DFT results

| crystal | space group | system | functional | remark | result |
|---|---|---|---|---|---|
| LaBiO3 | R-3 | - | SevenNet-l3i5 (machine-learned potential) | - | volume 17.6 Å³/atom |
| AlAg4Au | Cmmm, #65 | (010) surface, 12.5-Å-thick slab | MACE-MPA-0 (machine-learned potential) | - | surface energy 0.87 J/m2 |
| Ge5Si | R32, #155 | neutral lithium interstitial defect, in the germanium-rich limit, using a cell of 48 atoms | PET-MAD-S 1.6 (machine-learned potential) | - | formation energy -0.28 eV |
| ZnSc3Mg | Cmcm, #63 | (110) surface, 9.1-Å-thick slab | PBEsol | - | work function 3.36 eV |
| W3TaSe5Te3 | P3m1, #156 | arsenic replacing selenium (site 1 of 5), 1 out of 15 | r2SCAN | doubtful: it includes the strain energy of another functional's geometry | substitution energy 1.42 eV |
| Nb2BiYO8 | I-4, #82 | - | SevenNet-0 (machine-learned potential) | - | volume 13.3 Å³/atom |
| Au2Nb | Cmcm, #63 | (001) surface, 7.2-Å-thick slab | HSE06 | doubtful: it includes the strain energy of another functional's geometry | surface energy 1.21 J/m2 |
| NiRh2MgN | P4/mmm, #123 | - | HSE06 | - | density of states within about 0.4 eV of the Fermi level 0.466 states/eV per atom |
| Rh12Ce4Si | Im-3m, #229 | neutral cerium vacancy, 34-atom supercell, referenced to the pure elements | PBEsol | - | formation energy 5.92 eV |
| Ir3CoSb4P4 | P1, #1 | - | PET-OMat-S+D3(BJ) (machine-learned potential) | - | shear modulus (Hill average) 87.99 GPa; Young's modulus (Hill average) 222.1 GPa; highest zone-centre vibration of the computed cell 472.1 cm⁻¹; energy of mixing from IrSbP and CoSbP in the P21/c structure 17.62 meV/atom; Poisson's ratio (Hill average) 0.262; longitudinal speed of sound in a polycrystal 5.311 km/s |
| BiZnCu | F-43m, #216 | (110) surface, 8.7-Å-thick slab | BEEF-vdW | - | density of states within about 0.2 eV of the Fermi level 0.166 states/eV per atom |
| GaRh2Hf | I4/mmm, #139 | neutral hafnium vacancy, 32-atom supercell, referenced to the pure elements | HSE06 | doubtful: it includes the strain energy of another functional's geometry | formation energy 4.09 eV |